Formula & Space group & Method & D(E) averaged from about 0.2 eV below to about 0.2 eV above EF [states/eV per atom] \\
\hline
PbGeSi3 & R3m, no. 160 & HISS & 0.090 \\
CSi2 & I4_1/amd, no. 141 & DFT-r2SCAN & 0.141 \\